Simulation summary

Within r²SCAN+rVV10 with HSE06 band edges, an AgSbF6 (100) (Ia-3)/PrBr3 (11-20) (P6_3/m) junction (remark: 4f levels left out) is found to have a valence band discontinuity ΔEv (positive if higher in AgSbF6) of 0.626 eV and a conduction band discontinuity ΔEc (positive if higher in AgSbF6) of -0.347 eV.
Within r²SCAN+rVV10 with HSE06 band edges, Fm-3m Na2S(110) on C2/m Lu2Si2O7(010) is found to have a valence band discontinuity ΔEv (positive if higher in Na2S) of 1.16 eV and a conduction band discontinuity ΔEc (positive if higher in Na2S) of -1.98 eV.